compound, space group, functional, magnetic moment [Bohr magnetons per atom]
In3Al8SbP12, "P1, No. 1", r2SCAN meta-GGA, 0.00